DFT results

CsKMoOF5 (Imm2), +1% biaxial strain in the (010) plane by HSE06 => volume 21.0 Å³/atom
Pt5RhMg6 (Cmmm, orthorhombic) by PBEsol => energy of formation -0.76 eV/atom
MgNa2H4 (I4/mmm, tetragonal) by rMS-RPBEl => volume 13.0 Å³/atom
InMg2Rh3 (P4/mmm, tetragonal) by PBEsol => lowest optical phonon at the zone centre (negative if imaginary) 102.4 cm⁻¹
Al4CuMn3 (Pmmm, orthorhombic), -1.2% biaxial strain in the (001) plane by PBEsol => volume 12.2 Å³/atom
Sn5Ga3 (Pmmm, orthorhombic) by r2SCAN+rVV10 (remark: doubtful) => density of states within about 0.2 eV of the Fermi level 0.423 states/eV per atom
Bi2Se3O10 (C2/c) by r²SCAN => energy of formation -1.04 eV/atom
HgNaSe (C2/m, monoclinic) by PET-MAD-S 1.6 (machine-learned potential) => bulk modulus 15 GPa
FeSr2AsO6 (I4/m, tetragonal), spins ferromagnetic by PBEsol+SOC => net moment 0.50 μB/atom
Ru5Cu3Ni (Imm2, orthorhombic), +0.5% biaxial strain in the (001) plane by MACE-MPA-0 (machine-learned potential) => volume 13.0 Å³/atom
Al3NiCu2 (P4/mmm, tetragonal) by PBEsol (remark: without LO-TO splitting) => top optical phonon 370 cm-1
Ga2In2P3Sb (Cm, monoclinic), +3% biaxial strain in the (010) plane by PBEsol => energy relative to the unstrained cell 16.78 meV/atom, mean in-plane stress, positive in tension 3.401 GPa
Cu2SiSe2Te (Imm2) by r²SCAN => hole mass (harmonic mean over directions) 0.224 m_e
CoAuO2 (P63/mmc, hexagonal), -1.5% uniaxial strain along [0001] by PBEsol (remark: doubtful: the gap is so narrow that the bands may be crossed or inverted) => computed smallest direct gap 0.649 eV
Cd4MgLi3 (P-4m2, tetragonal) by r²SCAN => energy of formation -0.25 eV/atom
Bi2Lu6O (Fm-3m, cubic) by MACE-MPA-0 (machine-learned potential) (remark: without LO-TO splitting) => top optical phonon 138 cm-1
In2AsP (P4/mmm, tetragonal) by vdW-DF3-opt2 => density of states within about 0.4 eV of the Fermi level 0.472 states/eV per atom
HgGeSe (Pmn21), +3.6% biaxial strain in the (001) plane by PBEsol (remark: doubtful) => energy relative to the unstrained cell 11.34 meV/atom
InPt6Cr (P4/mmm, tetragonal) by PBEsol+DMFT => computed band gap 0.00 eV
Ru4NiRh3Co6 (Pm) by HSE06 => computed band gap 0.00 eV
RuNiAl (P3m1) by vdW-DF-cx => net moment 0.00 μB/atom
SnHf3Cd4O12 (P-1, triclinic), +3% uniaxial strain along [001], other dimensions held by PBEsol => median energy of the optical transitions 7.096 eV, energy relative to the unstrained cell 9.587 meV/atom, uniaxial stress, positive in tension 8.437 GPa
Mg4Ca3Sr (P4/mmm, tetragonal) by PET-OMat-S (machine-learned potential) => volume 32.5 Å³/atom
Al5Cu4Rh (C2/m, monoclinic), +3% biaxial strain in the (010) plane by PBEsol => volume 14.4 Å³/atom
BiSr2RbO5 (Immm, orthorhombic) by HSE06 => lattice constant a 4.229 Å, lattice constant b 6.330 Å, lattice constant c 11.57 Å, density 5.893 g/cm³, mean distance to the nearest neighbour 2.286 Å
Hg2ZnMgSeTe3 (Pmm2, orthorhombic) by PET-OMat-S (machine-learned potential) => volume 32.6 Å³/atom
AgCa2 (Pnma, orthorhombic) by r²SCAN => density of states within about 0.4 eV of the Fermi level 0.742 states/eV per atom, energy relative to the I4/mcm structure 11.62 meV/atom
AgPd4Sn (F-43m) by PBEsol => energy of formation -0.07 eV/atom
Co3AgCu4 (Cm), +1.12% shear strain between [100] and [010] by HSE06 => computed band gap 0.00 eV
GaBN2 (R3m, rhombohedral) by PBEsol => volume 8.6 Å³/atom
K2HgSiSe4 (I-42m), on the lattice of K2HgGeSe4 by HSE06 => computed smallest direct gap 2.856 eV, shear modulus (Hill average) 10.03 GPa, Young's modulus (Hill average) 25.85 GPa, elastic constant C11 33.41 GPa, elastic constant C12 12.26 GPa, elastic constant C13 6.29 GPa
stannite Cu2ZnSiS4 (I-42m), +0.8% biaxial strain in the (110) plane by LDA => computed band gap 1.11 eV; vs experiment: unstrained Cu2ZnSiS4 (orthorhombic, wurtzite-derived, Pmn21): band gap 2.94 eV